1. clean Si(100)-p(2×2) with buckled dimers, N atom (bonded to 2 H and C, and to Si of the surface) of intact adsorbed MeNH2, 0.85 nm⁻² coverage: PBEsol ΔSCF on r²SCAN+rVV10 geometries (remark: not checked against measurements) core-level N 1s binding-energy shift (relative to N bonded to 2 H and C in gaseous MeNH2) 1.34 eV
2. 4H-SiC(0001):H (one Si–H bond per topmost Si), butanethiol adsorbed, supercell area 0.98 nm², p_gas = 10 Pa: transition-state theory on HSE06-D3(BJ)//r²SCAN+rVV10 (remark: not checked against measurements; on the hexagonally stacked one of this polytype's two terraces) log₁₀ of the equilibrium fractional surface coverage of the undissociated molecule at 250 °C, reactions excluded -8.3
3. reaction MoOCl₄* + SiH₃* → MoOCl₃* + SiH₃Cl* on the Si-terminated Mo₃Si(110) surface: optB88-vdW//rev-vdW-DF2 (remark: this method puts whole depositions too far uphill) reaction energy with each species adsorbed separately -0.52 eV
4. reaction Pt(CH3)2(Cp)* → Pt(CH3)(Cp)* + CH3* on Si-terminated PtSi(011) (axes b < a < c): harmonic transition-state theory on rev-vdW-DF2 (remark: this method missed its lab check on barriers; the surface itself rearranges; the barrier may be far too high, as the path may not begin at the reactant's lowest pose) log10 of the site-normalized backward rate constant in s⁻¹ at unit coverages, 300 °C -3.3
5. C54 TiSi₂(001)/Ti-terminated TiN(111) coincidence interface containing interstitial F, most stable site, one solute atom per 1.38 nm², matched at 7:19 surface cells, rotated by 4.2°, TiN strained by -3.1% and -3.6%, with a the shortest axis and c the longest: DFT (r2SCAN) (remark: an idealized interface, with no sites tried inside the TiN; may not be fully relaxed; the host has moments that may be an artifact; the interface was relaxed in a higher electronic state) r_min(F–Ti) measured from the solute 2.06 Å, r_min(F–Si) measured from the solute 2.75 Å, r_min(F–N) measured from the solute 2.83 Å, Bader charge on the F solute atom -0.86 e, Hirshfeld spin moment of the F solute 0.02 μB, F solute Voronoi volume 12.8 Å3
6. bare TiSi₂ (001) substrate (C54 phase), O atom (bonded to Ru, and to Ti of the surface; one of 2 alike) of intact adsorbed RuO4, 0.64 nm⁻² coverage: r²SCAN ΔSCF on r²SCAN+rVV10 geometries (remark: not checked against measurements; the thin slab distorts; the surface is metastable, as it has a lower form; partly dissociated, with a bond stretched by over 18%; at best metastable, as a reacted form is lower; a bond of the surface opens) O 1s CLS vs. Ru-bonded O in gas-phase RuO₄ (WF of the adsorbate-free surface added) -6.34 eV, O 1s binding-energy shift excluding final-state relaxation, relative to O bound to Ru in gaseous RuO₄ and aligned to the vacuum level by adding the adsorbate-free work function -3.44 eV, final-state contribution to the O 1s core-level shift relative to O bonded to Ru in gas-phase RuO₄, with the work function of the adsorbate-free surface added -2.90 eV
7. clean α-Al₂O₃(0001) surface, ordered monolayer of the phosphonic acid C6H6F9O3P (R-PO(OH)2 → RPO3H* + H*, R = 1H,1H,2H,2H-perfluorohexyl, H* on a surface anion), coverage 3.41 molecules nm⁻², 2 per surface cell: r²SCAN+rVV10 on rev-vdW-DF2 geometries (remark: this kind of calculation missed its lab check; such changes were mostly too negative; protons moved, so the layer isn't quite the equation's product; includes a rearrangement of the surface) work function change upon coating (vacuum level shift, no band bending) 2.16 eV
8. clean (100) surface of TiN, MoCl5 adsorbed, in-plane cell area 1.16 nm²: RPBE//r²SCAN+rVV10 (remark: not checked against measurements) molecular ΔE_ads (negative for binding) -3.85 eV
9. gas-phase dissociative electron attachment e⁻ + HfCpH2 → HfH2 + Cp⁻: B2GP-PLYP-D3(BJ)//ωB97X-D3(BJ) (remark: not checked against measurements) thermodynamic threshold energy at 0 K 3.14 eV
10. aqueous reaction NH3 + Al(OH)2(NHAl(OH)2(H2O))(H2O) → Al(OH)2(NH2)(H2O) + Al(OH)2(NH2)(H2O), undissociated solutes at 1 mol L⁻¹ in pure water, no explicit solvent molecules: ωB97M-V/SMD//B3LYP-D4 (remark: checked against only a few measurements) free energy of reaction ΔG_r (T = 25 °C) -60.7 kJ/mol, electronic energy of reaction -52.5 kJ/mol
11. gas-phase reaction (CH3)2NNH2 → CH3NNH2 + CH3: a collision-limit estimate on CCSD(T)//PBE0-D3(BJ) with Lindemann falloff (remark: not checked against measurements) log10 of an upper bound on the rate constant in s⁻¹ at 300 °C, in 100 Pa of N₂ -5.6
12. ZrO₂:Ce (Pca2₁, Ce on 3.12% of cation sites), mechanically free, single Zr₃₁CeO₆₄ SQS, monodomain, long axis as 1, polarization as 3, sign of P taken from the fluorite reference: r²SCAN+rVV10 e33 (clamped-ion) 0.66 C/m2, internal-relaxation part of the piezoelectric stress coefficient e33 -2.40 C/m2, C33 (clamped-ion) 419 GPa
13. hexagonal La₂O₃ [P3̄m1, trigonal], La vacancy, lowest-energy configuration for each charge state: DD-r²SCAN (remark: not checked against measurements) relaxation volume in charge state -3 with the Fermi level at the valence band maximum 9.6 Å3, relaxation volume ΔV_rel of the -3 charge state, Fermi energy at the conduction band edge 8.1 Å3, rate of change of the formation energy with equibiaxial tensile strain in (001), charge -3, Fermi level at the top of the valence band -171 meV/%, dE_f/dε for uniaxial stress ∥ [100] (ε > 0 in tension, q = -3, E_F = E_VBM, min. over orientations) -33 meV/%, max ∂E_form/∂ε for [100] uniaxial stress, tension positive, maximum taken over orientations, charge state q = -3, ε_F = VBM -33 meV/%
14. Ta2C [P-3m1], Mo on Ta's site, rich limits set by the pure elements or spontaneous vacancies, ignoring other compounds: RPBE on r²SCAN geometries (remark: not checked against measurements) defect formation energy of dissolved Mo, Ta-rich chemical potentials, bulk Mo reference 0.79 eV, defect formation energy of dissolved Mo, C-rich chemical potentials, bulk Mo reference -0.20 eV
15. In(NH₃)(g) dissociating to In(g) and NH₃(g): r²SCAN-D4//ωB97X-D3(BJ) (remark: not checked against measurements) ΔE_diss(0 K) 0.32 eV
16. gaseous RhOI2, name: diiodooxorhodium: ωB97M-V//ωB97X-D3(BJ) (remark: spin-contaminated) anion relaxation energy (E_relaxed − E_neutral geometry) -0.57 eV
17. bond cleavage in MoO₂(NH)Br* yielding MoO₂(NH)* and Br* on the Mo/N-terminated (001) facet of β-phase Mo₂N: harmonic transition-state theory on optB88-vdW//rev-vdW-DF2 (remark: the same calculation in rev-vdW-DF2 missed its lab check on barriers; the program warned about an electronic state) lg(k_fwd/s⁻¹) at 200 °C 12.1, lg(k_fwd/s⁻¹) at 300 °C 12.2, lg(k_fwd/s⁻¹) at 400 °C 12.3, log10 of the site-normalized backward rate constant in s⁻¹ at unit coverages, 300 °C 10.7
18. amorphous InGaZnO_x (In/Ga/Zn molar ratio 1/1/4), O atom (bonded to 2 In and 2 Zn; 3.51 Å from the defect) at an O vacancy (charge +2; the missing O was bonded to 2 In, 1 Ga and 1 Zn; nearest metals In at 1.9 Å, Zn at 2.0 Å, Ga at 2.4 Å, In at 2.6 Å and Zn at 3.2 Å): LAK on r²SCAN geometries (remark: such values missed their lab check; a learned potential made the glass) electric quadrupole coupling constant C_Q of the O-17 nucleus 2.50 MHz
19. graphite cut parallel to the (0001) plane, one impact of a neutral 14 eV Ar atom, approach at 60° from perpendicular, extrapolated incoming path passing two first-layer C atoms at 1.38 and 1.31 Å, target temperature 0 K, depth increasing inward from the highest host atom: r²SCAN molecular dynamics (remark: one trajectory, not a mean) lattice kinetic energy of the slab at time 1.3 fs 0.00 eV, lattice kinetic energy of the slab at time 9.2 fs 0.00 eV, lattice kinetic energy of the slab at time 17.1 fs 0.01 eV, lattice kinetic energy of the slab at time 25.1 fs 0.05 eV, lattice kinetic energy of the slab at time 33.4 fs 0.25 eV, lattice kinetic energy of the slab at time 42.1 fs 0.82 eV
20. single Sc-for-Ru substitution in the uppermost atomic plane of Ru(0001): rev-vdW-DF2 (remark: this method missed its lab check on pure metals) formation energy of substitutional Sc on the Ru site (referenced to the elemental solids) -1.77 eV, E_segr from a like site at 4.2 Å depth to this site (negative if exothermic) -1.57 eV
21. CH₂CHC* → CH₂* + CHC* on Co/Si-terminated CoSi(100) with 15.4 Si/nm² preadsorbed, slab cell with a surface area of 1.17 nm²: r²SCAN+rVV10//rev-vdW-DF2 (remark: the same calculation in rev-vdW-DF2 missed its lab check on clean surfaces' barriers; the barrier may be too high, as the path starts above the reactants' lowest state; the slab's lower magnetic state isn't used) transition-state energy relative to the adsorbed reactant 2.56 eV, ΔΔE_TS (covered − clean, each vs. gas phase) 0.78 eV
22. Ni(PF₃) adsorbed at the Ni-terminated (100) face of δ-Ni₂Si, with axes b < a < c: rev-vdW-DF2 shortest Ni–Si bond length between adsorbate and surface 2.34 Å, shortest Ni-Ni bond length at the adsorbate/surface interface 2.39 Å, internal Ni-P bond length of the adsorbate 2.07 Å, internal F-P bond length of the adsorbate 1.58 Å
23. amorphous TiO₂ surface with an OH density of 4.1 nm⁻², reaction [C5H6N]* + Ru(tmm)(CO)3 → [C5H6N]Ru(tmm)(CO)2* + CO (Ru(tmm)(CO)3 = tricarbonyl(trimethylenemethane)ruthenium) at a full inhibitor layer of pyridine (bound by pyridine + H* → C5H6N*; 1.4 per nm²), less one molecule per cell,, supercell area 1.46 nm², p_gas = 10 Pa: transition-state theory on optB88-vdW//r²SCAN+rVV10 (remark: not checked against measurements; an unconfirmed saddle; one patch of a glass that a learned potential made; with estimated vibrations) log10 of the first-order rate constant for reaction of the adsorbed species, in s⁻¹, at 250 °C -6.3
24. N on O's site in amorphous In-Ga-Zn oxide (In:Ga:Zn = 3:1:1), charge -1, as a nitride ion, with N bonded to Ga at 1.86 Å, In at 2.14 Å, In at 2.18 Å, In at 2.21 Å: DFT (r2SCAN) (remark: a learned potential made the glass) ω_max of the defect (harmonic, host fixed) 661 1/cm, QTAIM charge of that N atom -1.58 e